{"formula": "NbSi3CGe3", "sg": "R3m", "xc": "PBEsol", "remark": "without LO-TO splitting", "top zone-centre optical mode [cm⁻¹]": 640}